Fr$_2$CsTe$_2$ (R$\bar{3}$m, No. 166) by r²SCAN => theoretical density 5.05 g/cm3, decomposition energy (negative if stable) 22 meV per atom
titanium diphosphide (P$\bar{6}$2m, No. 189) by r²SCAN => theoretical density 4.03 g/cm3, decomposition energy (negative if stable) 394 meV per atom, cohesive energy per atom 4.31 eV per atom, DOS(E$_F$) 0.55 per eV per atom [experimental value: TiP2 (phase not stated): density = 4.272 g/cm³ (X-ray)]
trilithium vanadate (Cmcm, No. 63) by r²SCAN+U => theoretical density 2.59 g/cm3, decomposition energy (negative if stable) 12 meV per atom
LaCoNi$_4$H$_6$ (P3m1, No. 156) by r²SCAN => theoretical density 6.94 g/cm3, decomposition energy (negative if stable) 125 meV per atom, cohesive energy per atom 3.67 eV per atom, DOS(E$_F$) 0.03 per eV per atom
elemental silicon by r²SCAN => theoretical density 2.31 g/cm3, decomposition energy (negative if stable) 0 meV per atom, cohesive energy per atom 4.67 eV per atom [experimental value: density = 2.33 g/cm³ (diamond type), cohesive energy = 456 kJ/mol, or 4.73 eV per atom (heat of atomization)]
CoCrO$_2$(OH)$_2$ (Pmc2$_1$, No. 26) by r²SCAN+U+rVV10 => theoretical density 4.41 g/cm3
ScP$_2$ (C2/m, No. 12) by r²SCAN => theoretical density 3.11 g/cm3, decomposition energy (negative if stable) 237 meV per atom, cohesive energy per atom 4.49 eV per atom, DOS(E$_F$) 0.29 per eV per atom
Ca$_4$U$_2$O$_9$ (P$\bar{3}$c1, No. 165) by r²SCAN => theoretical density 5.79 g/cm3, decomposition energy (negative if stable) 35 meV per atom, cohesive energy per atom 6.43 eV per atom
iron(III) arsenate (I4$_1$md, No. 109) by r²SCAN+rVV10 => theoretical density 5.54 g/cm3, cohesive energy per atom 4.69 eV per atom [experimental value: FeAsO4 (monoclinic, P21/c): density = 4.32 g/cm³ (single crystal, specific gravity)]
BIBO (BiBO) by rev-vdW-DF2 => theoretical density 4.97 g/cm3, decomposition energy (negative if stable) 34 meV per atom [experimental value: density = 4.9 g/cm³]
lead(IV) fluoride (I4$_1$/a, No. 88) by r²SCAN => theoretical density 7.17 g/cm3, decomposition energy (negative if stable) 9 meV per atom, cohesive energy per atom 3.32 eV per atom [experimental value: PbF4 (I4/mmm): density = 6.7 g/cm³ (293 K), cohesive energy = 3.02 eV per atom (heats of formation)]
ReNiIr (Ama2, No. 40) by r²SCAN => theoretical density 18.50 g/cm3, decomposition energy (negative if stable) -23 meV per atom, cohesive energy per atom 6.60 eV per atom, DOS(E$_F$) 0.66 per eV per atom
Ba$_4$CaHgBi$_4$ (I222, No. 23) by PBEsol => theoretical density 6.78 g/cm3
Rb$_2$K$_4$S$_3$ (C2/m, No. 12) by r²SCAN => theoretical density 2.19 g/cm3, cohesive energy per atom 2.77 eV per atom
Y2Co2IrB6 (Cmmm) by r²SCAN => theoretical density 7.72 g/cm3, decomposition energy (negative if stable) 28 meV per atom, cohesive energy per atom 6.24 eV per atom, DOS(E$_F$) 0.38 per eV per atom
RbLuHf$_2$O$_6$ (Pmc2$_1$, No. 26) by r²SCAN => theoretical density 8.99 g/cm3, decomposition energy (negative if stable) 49 meV per atom, cohesive energy per atom 6.94 eV per atom
LiMgSi$_3$N$_5$ (P2$_1$, No. 4) by PBE => theoretical density 3.02 g/cm3, decomposition energy (negative if stable) 70 meV per atom, cohesive energy per atom 5.38 eV per atom
Cs$_2$Li$_5$Zn$_2$Cl$_{11}$ (R3, No. 146) by r²SCAN => theoretical density 2.48 g/cm3, decomposition energy (negative if stable) 31 meV per atom, cohesive energy per atom 3.23 eV per atom
Ba$_2$TiVO$_6$ (P4/mmm, No. 123) by r²SCAN => theoretical density 6.26 g/cm3, decomposition energy (negative if stable) 51 meV per atom, cohesive energy per atom 6.22 eV per atom, DOS(E$_F$) 0.19 per eV per atom
RbTaF6 (Fm-3m) by r²SCAN => theoretical density 3.00 g/cm3, decomposition energy (negative if stable) -32 meV per atom, cohesive energy per atom 5.24 eV per atom
Mn(OH)Br (P3m1, No. 156) by r²SCAN+rVV10 => theoretical density 4.33 g/cm3, cohesive energy per atom 3.88 eV per atom
Ca$_3$SnH$_2$ (Cmcm, No. 63) by r²SCAN => theoretical density 3.04 g/cm3, cohesive energy per atom 3.11 eV per atom
Ba$_2$LaBiSe$_2$ (I4/mmm, No. 139) by PBE => theoretical density 5.86 g/cm3, decomposition energy (negative if stable) 41 meV per atom, cohesive energy per atom 4.33 eV per atom
TiNb$_2$Sn (P4$_2$/mmc, No. 131) by PBE => theoretical density 7.87 g/cm3, decomposition energy (negative if stable) 16 meV per atom, cohesive energy per atom 5.81 eV per atom, DOS(E$_F$) 1.86 per eV per atom
lead diselenide (I4/mcm, No. 140) by r²SCAN+rVV10 => theoretical density 7.56 g/cm3, decomposition energy (negative if stable) 30 meV per atom, cohesive energy per atom 3.25 eV per atom
LaRh$_5$Si$_3$ (Cmcm, No. 63) by r²SCAN => theoretical density 8.32 g/cm3, cohesive energy per atom 5.90 eV per atom, DOS(E$_F$) 0.48 per eV per atom
SrCo$_4$O$_8$ (C2/m, No. 12) by r²SCAN+U => theoretical density 4.68 g/cm3, decomposition energy (negative if stable) 29 meV per atom
ordered CrW$_{0.5}$Mo$_{0.5}$O$_4$ (C2, No. 5) by r²SCAN => theoretical density 5.04 g/cm3, decomposition energy (negative if stable) 213 meV per atom, cohesive energy per atom 5.72 eV per atom
Tl$_2$MnBr$_5$ (P3, No. 143) by r²SCAN+U+rVV10 => theoretical density 5.12 g/cm3, decomposition energy (negative if stable) 83 meV per atom
sodium tetracyanidoborate (Fd$\bar{3}$m, No. 227) by r²SCAN => theoretical density 1.12 g/cm3, decomposition energy (negative if stable) 437 meV per atom, cohesive energy per atom 5.68 eV per atom [experimental value: density = 1.15 g/cm³ (cubic, single crystal, calculated from X-ray cell)]
GdBi$_3$O$_6$ (P2/c, No. 13) by r²SCAN => theoretical density 8.32 g/cm3, cohesive energy per atom 4.68 eV per atom
CaClF (Pnma) by PBE => theoretical density 2.04 g/cm3, cohesive energy per atom 4.64 eV per atom